First-principles data

With HSEsol, we obtain for Hg6K2S7 (P-421m) a volume per atom of 27.2 Å3/atom. With r2SCAN+D4, we obtain for AuAsTe (Pca21) a volume per atom of 26.2 Å3/atom. With r2SCAN+rVV10, we obtain for GdLaNa2Te4 (R-3m) a volume per atom of 32.9 Å3/atom. With r2SCAN+U, we obtain for Re2V2Sr3O12 (P4/mmm) a volume per atom of 12.1 Å3/atom.